Calculations on Al$_{3}$Cu$_{2}$ [P$\bar{3}$m1, no. 164] (+1.2% shear strain between [11-20] and [0001]) with PET-OMat-S (machine-learned potential) (remark: without LO-TO splitting) yield a highest Γ-point phonon frequency of 344 cm^-1.

With MACE-MPA-0 (machine-learned potential), we obtain for AlCNiRh$_{2}$ [P4/mmm, no. 123] a c$_{44}$ of 53.30 GPa, a Poisson's ratio (Hill) of 0.341, a longitudinal sound velocity v$_{l}$ (polycrystalline) of 6.117 km s⁻¹, a transverse sound velocity v$_{t}$ of the polycrystalline aggregate of 3.002 km s⁻¹ and an elastic Debye temperature θ$_{D}$ of 437.0 K.

Calculations on Al$_{9}$TaTi$_{2}$ [Fmmm, no. 69] with DFT-PBEsol yield a volume of 15.6 A^3/atom.

Calculations on Pb$_{3}$S$_{2}$Se$_{4}$Sn$_{3}$ [C2, no. 5] (+0.5% biaxial strain in the (010) plane) with DFT-r2SCAN yield a maximum first-shell bond length around sulfur of 3.237 angstrom and an ε$_{zz}$ (z normal to the (010) plane) of -0.409 %.

Calculations on Pb$_{4}$S$_{3}$Se$_{2}$Zn [I4mm, no. 107] with DFT (LDA) yield a volume of 24.0 A^3/atom.

Calculations on MgRh2CuB [P4/mmm] (on the lattice of MgRh2PtB) with DFT-PBEsol (remark: doubtful: two programs disagree under PBEsol) yield a ρ$_{0}$ × λ (∥ c) of 56.60 10⁻¹⁶ Ω m².

Calculations on Al$_{4}$CuTi [P4/mmm, no. 123] with EAM (force field) (remark: doubtful: it relaxed to a cell whose proportions differ from the given one's by over 8%) yield a softest optical mode frequency at q = 0 (negative if unstable) of 83.39 cm^-1.

Calculations on F$_{3}$MoO$_{3}$Rb$_{3}$ [R3, no. 146] with DFT (LDA) yield a m$_{e}$* of 2.57 m₀.

Calculations on ordered AgBr$_{0.2}$I$_{0.8}$ [I4/mmm, no. 139] (-1% biaxial strain in the (110) plane) with CHGNet 0.3.0+D3(BJ) (machine-learned potential) yield a volume of 26.6 A^3/atom.

With DFT-r2SCAN, we obtain for C49 Si$_{2}$Zr (-2% biaxial strain in the (001) plane) an electronic density of states near the Fermi level (within about 0.2 eV) of 0.191 states/eV per atom, a strain energy per atom of 10.96 meV per atom and a mean in-plane normal stress in the tension-positive convention of -5.485 GPa.

Calculations on Ge$_{2}$Mg$_{2}$N$_{3}$P [C2, no. 5] with DFT-PBEsol yield a static dielectric constant of 11.7.

Calculations on Bi$_{4}$La$_{3}$Y [Cmmm, no. 65] with vdW-DF-cx yield an electronic density of states near the Fermi level (within about 0.2 eV) of 0.146 states/eV per atom.

Calculations on ordered Sn$_{0.5}$SiGe$_{1.5}$N$_{4}$ [Pm, no. 6] with AM05 yield a m$_{e}$* of 0.33 m₀.

With DFT-HSE06, we obtain for AsLuS$_{2}$ [Cm, no. 8] a calculated bandgap energy of 1.94 eV.

With PBEsol+SOC, we obtain for CoN$_{2}$S$_{2}$Si$_{2}$ [C2/m, no. 12] (at 2 GPa) a maximum site-projected spin moment of 0.955 Bohr magnetons and a magnitude of the largest atomic orbital magnetic moment of 0.146 Bohr magnetons.

Calculations on ordered Cd$_{0.5}$Mg$_{0.5}$S$_{0.25}$Se$_{0.75}$ [P3m1, no. 156] with DFT-HSE06 yield a calculated bandgap energy of 2.25 eV.

Calculations on Mg$_{5}$O$_{6}$V [C2/m, no. 12] with DFT-HSE06 yield a calculated bandgap energy of 3.06 eV.

Calculations on ordered Ga$_{0.5}$Al$_{0.5}$N [R3m, no. 160] with RPA@r²SCAN yield a formation enthalpy of -1.11 eV per atom.

With DFT-r2SCAN, we obtain for GaBP2 [Cm] a bulk modulus K of 116 GPa.

Calculations on Al2IClBr4 [P1] with r²SCAN+rVV10 (remark: doubtful: it includes the strain energy of another functional's geometry) yield a formation enthalpy of -1.44 eV per atom.

Calculations on AuLu$_{2}$Zn [Pm, no. 6] with DFT-PBEsol yield a formation enthalpy of -0.58 eV per atom.

Calculations on F$_{6}$In$_{2}$MgMn [Fm$\bar{3}$m, no. 225] with DFT-HSE06 (remark: without LO-TO splitting) yield a highest Γ-point phonon frequency of 452 cm^-1.

Calculations on CdP2 [Pna21] (-0.5% uniaxial strain along [010]) with DFT-PBEsol yield a static dielectric constant of 11.6.

Calculations on NbO$_{6}$ScSr$_{2}$ [Fm$\bar{3}$m, no. 225] with DFT-PBEsol yield a Poisson's ratio (Hill) of 0.253, a longitudinal sound velocity v$_{l}$ (polycrystalline) of 7.516 km s⁻¹, a transverse sound velocity v$_{t}$ of the polycrystalline aggregate of 4.324 km s⁻¹ and an elastic Debye temperature θ$_{D}$ of 606.8 K.